Task: estimate the DFT-HSE06 result for ilmenite CdSnO3 in No. 148 (-0.75% uniaxial strain along [11-20]).
Answer: mean atomic volume 13 A^3/atom

Task: estimate the DFT-r2SCAN result for Ba2PoTe in No. 123.
Answer: mean atomic volume 45 A^3/atom

Q: What does DFT-r2SCAN give for CSn3 in P3m1?
A: The mean atomic volume is 23 A^3/atom.

Task: estimate the DFT-HSE06 result for ordered Co4Si0.5Ge0.5 in No. 83.
Answer: mean atomic volume 12 A^3/atom

Q: What does HSE03 give for ordered PbGe0.5Sn0.5 in No. 156 (-0.8% biaxial strain in the (0001) plane)?
A: The mean atomic volume is 35 A^3/atom.

Task: estimate the rVV10 result for Al3As3Si3Se2S in No. 157.
Answer: mean atomic volume 24 A^3/atom

Q: What does HSEsol give for intermetallic Zr2TaIr in No. 131?
A: The mean atomic volume is 18 A^3/atom.

Q: What does DFT-r2SCAN give for InAl4BSb6 in No. 156?
A: The mean atomic volume is 29 A^3/atom.